Q: What does DFT (r2SCAN) give for Sc2Ga2Sn in P4/mbm?
A: The real dielectric function ε_1(633 nm) is 4.2 and the imaginary part of the dielectric function at 633 nm is 26.

Q: What does hybrid DFT (HSE06) give for elpasolite-type (NH4)2NaGaF6?
A: The calculated band gap E_g is 8.44 eV.

Q: What does DFT (r2SCAN) give for Sr3Cu2O4F2 in I4/mmm?
A: The energy offset ΔE to the next same-spin valence band is 0.00 eV.

Q: What does r²SCAN+rVV10 give for TlMnNpSe3 in P2_1/m?
A: The net magnetic moment μ is 0.00 μ_B/atom.